At the LDA level, Mo2Nb2CN3 (I4/mmm) (at 10 GPa) shows a volume of 9.9 Å3/atom.
At the vdW-DF2 level, SnSeS (P3m1) shows a volume of 28.6 Å3/atom.